DFT results

4H-SiC (P63mc), F on C's site next to a vacancy of Si, 4H polytype, charge -1, Cs symmetry, atom: the defect's F, with 3 Si as neighbours | DFT (r2SCAN) | highest single-atom vibrational wavenumber with all other atoms frozen: 302 1/cm | ν̃_E (intermediate-stiffness axis, all other atoms fixed): 235 1/cm | Einstein wavenumber along the softest principal axis (all other atoms fixed): 232 1/cm
gaseous AlH2Et, name: ethyldihydridoaluminium | ωB97M-V without VV10//ωB97X-D3(BJ) (remark: not checked against measurements) | mean electronic polarisability at zero frequency: 8.29 Å3
Ce-doped polar orthorhombic Hf₀.₅Zr₀.₅O₂ (Pca2₁) with Ce on 6.25% of cation sites, uniform cation-plane-crossing switching path through Pbcm (oxygen crosses), (111) film, ε_biax = +1%, one quasirandom Hf₁₅Zr₁₅Ce₂O₆₄ cell | DFT (PBEsol) (remark: the same calculation in r2SCAN+rVV10 missed its lab check; real films switch at far lower fields) | intrinsic coercive field from max. dE/dP along the path, forward switching: 16.0 MV/cm | ideal coercive field from the steepest point of the switching energy profile, backward: 16.4 MV/cm
gaseous SnH3Br, name: bromotrihydridotin | ωB97M-V without VV10//ωB97X-D3(BJ) | molecular dipole moment: 2.27 D
N,N'-diisopropyl-N'',N''-dimethylguanidine adsorbed on bare Cu(111), molecular adsorption, coverage 0.67 nm⁻² | vdW-DF2 (remark: the same calculation in r2SCAN+rVV10 missed its lab check) | binding energy to the surface (negative if bound): -0.68 eV
diamond cubic Si (Fd3̄m), defect pair of antimony at a substitutional site and a single vacancy (Sb_Si–V_Si), minimum-energy geometry along the jump path | DFT (PBEsol) (remark: a rival form or path lies close; the same calculation in r2SCAN missed its lab check) | algebraically smallest eigenvalue of P_ij, the elastic dipole tensor, in the +1 charge state with E_F at the valence-band edge (positive if the crystal expands): -10.1 eV | intermediate principal value of the elastic dipole tensor (positive = expansive) for charge state +1, Fermi level at the VBM: -10.1 eV | highest elastic dipole principal value for the defect with charge +1, Fermi level at the top of the valence band (expansion positive): 4.3 eV
amorphous In2O3, O atom (bonded to 3 In at 2.12 to 2.15 Å), defect-free, quenched sample 2 | r²SCAN with semicore states (remark: such values missed their lab check; a learned potential made the glass) | ¹⁷O quadrupolar coupling constant C_Q: 4.61 MHz
SiH₃OH(a) → SiH₂OH(a) + H(a) on the Si-terminated (112) face of the tetragonal polymorph of WSi₂ | RPBE//rev-vdW-DF2 (remark: not checked against measurements) | reaction energy for separately adsorbed reactants and products: -0.94 eV
one Ta atom on a free-standing octahedral (1T) SnS₂ monolayer missing one S atom from its upper face, adsorption from the upper side, relaxed | r²SCAN+rVV10 | N↑ − N↓: 1 μ_B
As-for-Si substitution at the (111) twin interface in MnP-type NiSi, solute coverage of one atom per 1.14 nm² | RPBE (remark: not checked against measurements) | solute segregation energy to the energetically preferred site from a substitutional site in bulk NiSi (negative if bound): -0.25 eV
amorphous SiO₂ with 4.1 OH groups/nm², C atom (in a molecule with no bond to the surface; bonded to H, 2 C and Ru; C-C 1.42 Å, C-Ru 2.22 Å; one of 6 alike) of intact adsorbed (benzene)(1,3-cyclohexadiene)ruthenium, coverage 0.69 × 10¹⁴ cm⁻² | r²SCAN+rVV10 (remark: one small patch, and a learned potential made the glass; the surface is metastable, as it has a lower form) | carbon–hydrogen bond length: 1.08 Å | vertical offset Δz from the highest non-H atom of the pre-adsorption surface: -0.8 Å
non-crystalline In–Ga–Zn oxide with [In]:[Ga]:[Zn] = 1:1:2, Zn atom (neighbours O at 1.87, 1.91 and 1.97 Å; nearest metal Ga at 3.05 Å; 2.57 Å from the defect) at an O vacancy (charge +1; the missing O was bonded to 2 Ga and 1 Zn; nearest metals Ga at 1.9 Å, Zn at 2.6 Å, Ga at 2.9 Å, Zn at 3.1 Å and Zn at 3.2 Å) | HSE06 on r²SCAN geometries (remark: not checked against measurements; a learned potential made the glass; the isotropic part lacks core polarization; this form is never the stable one in HSE06) | isotropic HFCC of ⁶⁷Zn: 17.6 MHz | ⁶⁷Zn hyperfine tensor eigenvalue closest to zero: 14.7 MHz | principal value of A(⁶⁷Zn) with the second-largest magnitude: 16.1 MHz | ⁶⁷Zn HFC tensor principal value of greatest magnitude: 21.9 MHz
Cl-covered Si0.5Ge0.5(001)-2×1, strained to the lattice of Si (−2.0%), reaction H(g) + Cl* → HCl(g) (abstraction by a radical) at a surface Si atom, 2.36 nm² cell | HSE06-D3(BJ)//r²SCAN+rVV10 with a ωB97M-V cluster correction (remark: not checked against measurements; one random arrangement of the alloy) | reactant adsorption energy (negative if bound): 0.03 eV | reaction energy after desorption of the gaseous product, relative to the separated reactants: -0.27 eV | reaction energy excluding product desorption (separated reactants to adsorbed products): -0.56 eV | energy cost of desorbing the gaseous product from the surface: 0.29 eV
glassy InGaZnO₄, O atom (bonded to 1 In, 2 Ga and 1 Zn; 3.53 Å from the defect) at an O vacancy holding one H (charge -1; as H on metal; the missing O was bonded to 3 In and 1 Ga; nearest metals In at 1.6 Å, In at 1.8 Å, In at 2.2 Å, Zn at 3.5 Å and Ga at 3.6 Å) | DFT (r2SCAN) (remark: such values missed their lab check; a learned potential made the glass; metals trap two of the electrons, and in HSE06 such forms are almost never as stable as charge +1) | ¹⁷O quadrupolar coupling constant C_Q: -2.40 MHz | asymmetry parameter η of the electric field gradient tensor: 0.77
Al solute at the Σ9 (221)[11̄0] STGB in bcc Mo, replacing Mo, 3.36 solute atoms per nm² | LAK + Landauer transport (remark: the same calculation in r2SCAN missed its lab check on pure metals' clean boundaries; may not be converged) | impurity-induced excess boundary resistance (resistance × area): 0.313 fΩ m² | resistance-area product: 1.26 fΩ m² | mean electron reflectivity: 59.1 % | ballistic Landauer conductance per unit area: 0.4702 ×10¹⁵ S/m²
m-HfO₂ (110) slab in vacuum (P21/c, 8 cation layers), each face losing 3 O per 38 Å² and gaining 2 F for every O lost | r²SCAN+rVV10 (remark: not checked against measurements) | surface stress f_xx (x along the 5.25 Å cell edge, tensile > 0): -0.61 N/m | surface stress f_⊥ (perpendicular to the 5.25 Å cell edge, positive for tension): -1.73 N/m | magnitude of the shear component of the surface stress along the 5.25 Å axis: 0.44 N/m
wurtzite GaN (P6₃mc), defect pair of a gallium vacancy and a nitrogen vacancy (V_Ga–V_N), charge +2, spin 1, about Cs symmetry, nucleus: Ga with 4 N at 1.93 to 1.94 Å, 1.93 Å from the atom with the most spin, mean of 2 alike | r²SCAN on HSE06 geometries (remark: the sign means little, as η is near 1) | ⁶⁹Ga nuclear quadrupole coupling eQV_zz/h: -5.43 MHz
reaction Ru(cod)(CO)3* → Ru(cyclo[CCH2CH2CHCHCH2CH2CH])(CO)3* + H* on Ru(0001), cod: 1,5-cyclooctadiene | optB88-vdW//rev-vdW-DF2 (remark: the same calculation in rev-vdW-DF2 missed its lab check; a ligand is bound by another atom than usual) | activation energy from the adsorbed reactant: 0.51 eV
cubic GaAs, barium-on-gallium substitution (Ba_Ga), 1×10²⁰ cm⁻³ defects in the -1 charge state, Ba displaced from the lattice site on relaxation, without phonon–carrier scattering | HSE06 (partly with r²SCAN force constants) + T-matrix and Boltzmann transport (remark: the same calculation in r2SCAN missed its lab check on dopants that give free carriers; the defect's scattering is probably a little low; from a small supercell, whose images affect the defect strongly; rough, as an atom is too loosely held to be harmonic) | suppression of the phonon thermal conductivity at 300 K: 67 % | increase in thermal resistivity at 300 K: 45 m K/kW
Si₂N₂O (Cmc2₁), zinc-on-silicon substitution (Zn_Si), charge +1, spin 3/2, about C1 symmetry, nucleus: N with 2 Si at 1.74 to 1.75 Å and 1 Zn at 1.92 Å, 3.02 Å from the atom with the most spin | PBEsol on HSE06 geometries (remark: not fully relaxed) | isotropic part of the nitrogen-14 hyperfine tensor: 4.86 MHz | ¹⁴N dipolar HFCC A_dip (A∥ = A_iso + 2A_dip): 8.46 MHz | ¹⁴N quadrupole coupling constant e²qQ/h: 2.74 MHz | Voronoi spin population of the atom: 0.565 electrons
theta-Al2O3 (C2/m), Si on Al's site, in its lowest form at each charge | DD-r²SCAN (remark: not checked against measurements) | relaxation volume in charge state -1 with the Fermi level at the valence band maximum: 3.5 Å3 | relaxation volume in charge state -1 with the Fermi level at the conduction band minimum: -3.7 Å3 | strain derivative of the defect formation energy, dE_f/dε, for biaxial tension in the (001) plane, q = -1, E_F at the VBM: -4 meV/% | formation energy change per unit tensile strain under [100] uniaxial stress, q = -1, E_F at the valence band maximum: -64 meV/%
Ir(PF₃)(ads) → Ir(ads) + PF₃(ads) on Ir(111) | harmonic transition-state theory on rev-vdW-DF2 (remark: this method missed its lab check on barriers) | log10 of the forward rate constant in s⁻¹ at 200 °C: 6.2 | log10 of the forward rate constant in s⁻¹ at 300 °C: 7.3 | log10 of the forward rate constant in s⁻¹ at 400 °C: 8.0 | log10 of the site-normalized backward rate constant in s⁻¹ at unit coverages, 300 °C: 7.3
Pt/o-ZrO₂/Pt stack in short circuit ((001)-oriented Pca2_1 film, (111)-oriented metal), 8 cation planes thick, fcc Pt strained to fit the film, abrupt single-domain model, polarization counted from cubic fluorite, at the interface that the polarization points toward | r²SCAN+rVV10 (remark: not checked against measurements; the electrode is strained by up to 5.3%; an electrode reconstructed) | interfacial separation (outermost film cations to first electrode plane): 2.36 Å | electrode rumpling (first atomic layer): 0.07 Å | areal charge density σ of the nearer electrode half from Bader analysis: -2.66 e/nm² | mean Bader charge q_Bader of the film's outermost O: -1.18 e | signed distance from the film's outermost cation plane to its outermost oxygen atom (outward positive): 0.24 Å
gaseous Ru(acac)(CO), name: (acetylacetonato)(carbonyl)ruthenium | ωB97X-D3(BJ) | zero-point vibrational energy: 3.333 eV